[GGA-PBEsol] tetragonal ScBSe3 in I-4m2, (100) face, 3.6-Å-thick slab: average nearest-neighbor distance ⟨dNN⟩ = 2.147 Å, geometric slab thickness excluding atomic radii = 4.801 Å, shortest interatomic distance d_min = 1.875 Å